Calculated properties

According to DFT (r2SCAN), Au2Sn3 (C2/m) has a DOS at E_F of 0.37 per eV per atom.

At the DFT (r2SCAN) level, MoCo2Rh (Amm2) shows a DOS at E_F of 0.59 per eV per atom.

At the DFT (r2SCAN) level, ScNiRuSn (F-43m) shows a DOS at E_F of 0.38 per eV per atom.

At the DFT (r2SCAN) level, Sr2IrCuGa4 (Amm2) shows a DOS at E_F of 0.45 per eV per atom.

According to DFT (r2SCAN), Mg6NiCu (Amm2) has a DOS at E_F of 0.37 per eV per atom.

According to DFT (r2SCAN), Ti2CuIn (I4/mmm) has a DOS at E_F of 0.40 per eV per atom.

According to DFT (r2SCAN), Fe3Sn2Ge (P6/mmm) has a DOS at E_F of 0.45 per eV per atom.

According to DFT (r2SCAN), Rh8Pd (I4/mmm) has a DOS at E_F of 1.40 per eV per atom.

At the DFT (r2SCAN) level, ScMgZrRu (P4mm) shows a DOS at E_F of 0.45 per eV per atom.

According to DFT (r2SCAN), LaCoAl3 (Pnma) has a DOS at E_F of 0.56 per eV per atom.

According to DFT (r2SCAN), Cu6AgAu5 (Cmmm) has a DOS at E_F of 0.29 per eV per atom.

At the DFT (r2SCAN) level, PtAuZn4 (C2/m) shows a DOS at E_F of 0.31 per eV per atom.